Simulation summary

A silicon vacancy in beta-Si3N4 (P63/m) (charge -1, spin 1/2, about C1 symmetry, nucleus: Si with 4 N at 1.69 to 1.75 Å, 1.69 Å from the atom with the most spin) was studied in PBEsol on HSE06 geometries, where its atomic spin population (Voronoi partitioning) equals 0.000 electrons.
Within r²SCAN on HSE06 geometries, interstitial H next to interstitial H in rutile TiO2 (P42/mnm) (charge +1, spin 1/2, about C1 symmetry, nucleus: O with 3 Ti at 1.85 to 2.04 Å, 2.04 Å from the atom with the most spin) (remark: this charge is never the stable one) is found to have an atomic spin population (Voronoi partitioning) of 0.010 electrons.